Simulation summary

AgHf2N3 (R-3m, rhombohedral) | DFT-PBEsol | static dielectric constant 33.3
Ag2AlGaTe4 (I-4, tetragonal) | DFT-PBEsol (remark: doubtful) | static dielectric constant 12.8